Computed values

Compound; Space group; Case; Theory; Result
Cu2InGaO4; P-3m1; Pb atom occupying a Ga lattice site, 1 in 4; PBE; "cell parameter a 3.280 Å; lattice parameter c 11.66 Å; mean distance between the dopant and its 6 nearest neighbours 2.341 Å; ΔV_atom/V_atom 5.649 %"
zinc-blende GaP; F-43m; Mg atom occupying a Ga lattice site, 6.25% Mg; PBE; "cell parameter a 5.524 Å; mean distance between the dopant and its 4 nearest neighbours 2.490 Å; ΔV_atom/V_atom 0.990 %"
ordered Zr0.5Ti0.5Sn; Pmn21; As atom occupying a Sn lattice site (10-fold site), 1 in 16; r2SCAN; "cell parameter a 4.248 Å; unit-cell parameter b 7.204 Å; lattice parameter c 5.594 Å; mean distance between the dopant and its 10 nearest neighbours 2.912 Å; ΔV_atom/V_atom -0.978 %"
NiPd; P-3m1; Cu substituting for Pd (next to 3 Ni and 9 Pd), 8.33% Cu; PBE; "cell parameter a 2.669 Å; lattice parameter c 12.81 Å; mean distance between the dopant and its 12 nearest neighbours 2.682 Å; ΔV_atom/V_atom -1.100 %"